{"formula": "aqueous cleavage of the B-O bond of BF2-OSi(OH)3 (a cluster model of borosilicate glass) by F⁻ with NH4⁺", "case": "extra explicit H2O: 3, etchant: 1 mol/L, preassociated, mechanism: associative", "xc": "LC-ωPBE-D3(BJ)/SMD//B3LYP-D4", "remark": "this method missed its lab check; the change with temperature is unreliable", "log10 of the reaction rate per bond in 1/s from the Eyring equation at 80 °C with the preassociated etchant complex at 1 M": -3.0}
{"formula": "the aqueous oxidation of the In-N bond of InCl2(H2O)-NH2 (a cluster model of InN) by Br2", "case": "3 further explicit waters, etchant at 1 mol/L, multistep oxidation", "xc": "LC-ωPBE-D3(BJ)/SMD//B3LYP-D4", "remark": "this method missed its lab check; the change with temperature is unreliable; rough, as its top isn't a saddle; the metal has fewer neighbors than in many solids, so may react far more easily than its film; the metal may hold too few waters; ωB97M-V's barriers on metals are below measured ones", "log10 of the per-bond transition state theory rate in s⁻¹ at 80 °C in 1 M etchant": 0.5}
{"formula": "hydrolysis of Si-O in Si(OH)2F-OH by water with H3PO4 assisting, in aqueous solution", "case": "extra explicit waters: 3, etchant: 1 M, mechanism: associative", "xc": "LC-ωPBE-D3(BJ)/SMD//B3LYP-D4", "remark": "this method missed its lab check; the change with temperature is unreliable", "log10 of the per-bond transition state theory rate in s⁻¹ at 80 °C in 1 M etchant": 2.7, "log10 of the per-bond transition state theory rate in s⁻¹ at 160 °C in 1 M etchant": 2.4}
{"formula": "the aqueous cleavage of the Mo-O bond of MoO2(OH)-OMoO2OH (a cluster model of MoO3) by acid hydrolysis with H3O⁺", "case": "2 further explicit waters, etchant at 1 mol/L, hydrolysis", "xc": "LC-ωPBE-D3(BJ)/SMD//B3LYP-D4", "remark": "this method missed its lab check; the change with temperature is unreliable; the metal has fewer neighbors than in many solids, so may react far more easily than its film; the metal may hold too few waters; ωB97M-V's barriers on metals are below measured ones; forms with a further bridge, which can be much lower, were left out", "log10 of the per-bond transition state theory rate in s⁻¹ at 80 °C in 1 M etchant": 3.9, "log10 of the per-bond transition state theory rate in s⁻¹ at 160 °C in 1 M etchant": 3.8}
{"formula": "the aqueous cleavage of the Si-H bond of SiH2(SiH3)-H (a cluster model of silicon) by acid hydrolysis with H3O⁺", "case": "3 further explicit waters, etchant at 1 mol/L, direct path with no adduct", "xc": "ωB97M-V/C-PCM//B3LYP-D4", "remark": "this method missed its lab check; the change with temperature is unreliable; probably too high, as the hydronium must stay beside the bond", "log10 of the per-bond transition state theory rate in s⁻¹ at 80 °C in 1 M etchant": -8.2, "log10 of the per-bond transition state theory rate in s⁻¹ at 160 °C in 1 M etchant": -6.0}
{"formula": "the aqueous cleavage of the Ge-O bond of Ge(OH)3-OSiH3 (a cluster model of SiGe's oxide) by acid hydrolysis with H3O⁺", "case": "1 further explicit water, etchant at 1 mol/L, associative path", "xc": "DLPNO-CCSD(T)/CBS//B3LYP-D4 plus ωB97M-V/SMD solvation", "remark": "this method missed its lab check; the change with temperature is unreliable; with so few waters the barrier may be far off", "log10 of the per-bond transition state theory rate in s⁻¹ at 80 °C in 1 M etchant": 1.8, "log10 of the per-bond transition state theory rate in s⁻¹ at 160 °C in 1 M etchant": 2.3}
{"formula": "aq. HO2⁻ oxidation of GeH2F-SiH3 (Ge-Si bond, cluster model for SiGe)", "case": "1 M etchant, +3 explicit H2O, multi-step oxidation", "xc": "ωB97M-V/C-PCM//B3LYP-D4", "remark": "this method missed its lab check; the change with temperature is unreliable; counts from a minimum that may not be reached; ωB97M-V's barriers for Ge and SiGe are far above those from measured etch rates", "log10 of the per-bond transition state theory rate in s⁻¹ at 80 °C in 1 M etchant": 7.4}
{"formula": "aqueous oxidation of the Si-Si bond of Si(NH2)3-SiH3 (a cluster model of silicon-rich nitride) by H2O2", "case": "1 M etchant, +3 explicit H2O, multi-step oxidation", "xc": "r²SCAN-D4/SMD//B3LYP-D4", "remark": "this method missed its lab check; the change with temperature is unreliable", "log10 of the per-bond transition state theory rate in s⁻¹ at 80 °C in 1 M etchant": 5.5}
{"formula": "aqueous-phase scission of the hafnium–oxygen bond in Hf(OH)3-OHf(OH)3 (a molecular model for HfO2) by the HF2⁻ ion", "case": "extra explicit waters: 6, etchant: 1 M, path: new group binds to the metal first", "xc": "ωB97M-V/C-PCM//B3LYP-D4", "remark": "this method missed its lab check; the change with temperature is unreliable; the metal has fewer neighbors than in many solids, so may react far more easily than its film; the metal may hold too few waters; ωB97M-V's barriers on metals are below measured ones; forms with a further bridge, which can be much lower, were left out", "log10 of the per-bond transition state theory rate in s⁻¹ at 80 °C in 1 M etchant": 4.1}
{"formula": "Al-O bond breaking by H2O2(aq), without O-O scission, in Al2O3 modeled as an AlF2(H2O)-OAl(OH)2(H2O) cluster", "case": "extra explicit waters: 3, etchant: 1 M, path: new group binds to the metal first", "xc": "PBE0-D3(BJ)/SMD//B3LYP-D4", "remark": "this method missed its lab check; the change with temperature is unreliable; the metal has fewer neighbors than in many solids, so may react far more easily than its film; the metal may hold too few waters; ωB97M-V's barriers on metals are below measured ones; forms with a further bridge, which can be much lower, were left out", "log10 of the per-bond transition state theory rate in s⁻¹ at 80 °C in 1 M etchant": 3.4}
{"formula": "rupture of the Si–N linkage of Si(NH2)2(OH)-N(SiH3)2, a molecular model of silicon nitride, by HF together with H3PO4 in aqueous medium", "case": "extra explicit H2O: 3, etchant: 1 mol/L, preassociated, mechanism: associative", "xc": "PBE0-D3(BJ)/SMD//B3LYP-D4", "remark": "this method missed its lab check; the change with temperature is unreliable; probably overstates the barrier, as another protonated group would leave first; ωB97M-V's Si-N barriers are far below those from measured etch rates", "log10 of the reaction rate per bond in 1/s from the Eyring equation at 80 °C with the preassociated etchant complex at 1 M": 5.8, "log10 of the reaction rate per bond in 1/s from the Eyring equation at 160 °C with the preassociated etchant complex at 1 M": 6.9}
{"formula": "the aqueous cleavage of the Ti-O bond of TiF3-OSi(OH)3 (a cluster model of a silicate of Ti) by HF with H3O⁺", "case": "3 further explicit waters, etchant at 1 mol/L, its parts already together, a path on which the metal first binds the new group", "xc": "PBE0-D3(BJ)/SMD//B3LYP-D4", "remark": "this method missed its lab check; the change with temperature is unreliable; the metal has fewer neighbors than in many solids, so may react far more easily than its film; the metal may hold too few waters; ωB97M-V's barriers on metals are below measured ones; forms with a further bridge, which can be much lower, were left out", "log10 of the reaction rate per bond in 1/s from the Eyring equation at 80 °C with the preassociated etchant complex at 1 M": 8.6}
{"formula": "In–O bond cleavage in the indium silicate cluster model [In(OH)3–OSi(OH)3]⁻ by aqueous HF", "case": "extra explicit waters: 3, etchant: 1 M, path: new group binds to the metal first", "xc": "PBE0-D3(BJ)/SMD//B3LYP-D4", "remark": "this method missed its lab check; the change with temperature is unreliable; the metal has fewer neighbors than in many solids, so may react far more easily than its film; the metal may hold too few waters; ωB97M-V's barriers on metals are below measured ones; forms with a further bridge, which can be much lower, were left out", "log10 of the per-bond transition state theory rate in s⁻¹ at 80 °C in 1 M etchant": 8.8}
{"formula": "the aqueous cleavage of the Si-Ge bond of Si(GeH3)3-GeH3 (a cluster model of SiGe) by HF with H3O⁺", "case": "3 further explicit waters, etchant at 1 mol/L, its parts already together, direct path with no adduct", "xc": "ωB97M-V/C-PCM//B3LYP-D4", "remark": "this method missed its lab check; the change with temperature is unreliable; ωB97M-V's barriers for Ge and SiGe are far above those from measured etch rates", "log10 of the reaction rate per bond in 1/s from the Eyring equation at 80 °C with the preassociated etchant complex at 1 M": -14.6}
{"formula": "the aqueous cleavage of the Si-Si bond of SiH(OSiH3)(SiH3)-SiH3 (a cluster model of silicon's native oxide) by water (helped by H3PO4)", "case": "3 further explicit waters, etchant at 1 mol/L, associative path", "xc": "LC-ωPBE-D3(BJ)/SMD//B3LYP-D4", "remark": "this method missed its lab check; the change with temperature is unreliable", "log10 of the per-bond transition state theory rate in s⁻¹ at 80 °C in 1 M etchant": -8.8, "log10 of the per-bond transition state theory rate in s⁻¹ at 160 °C in 1 M etchant": -6.8}
{"formula": "aqueous-phase Si–F bond cleavage by H2O in a Si(SiH3)3–F cluster representing silicon after halogen etching", "case": "in neat water with 6 additional explicit waters, associative route", "xc": "PBE0-D3(BJ)/SMD//B3LYP-D4", "remark": "this method missed its lab check; the change with temperature is unreliable; rough, as its top isn't a saddle", "log10 of the reaction rate per bond in 1/s from the Eyring equation for pure water at 80 °C": 3.3}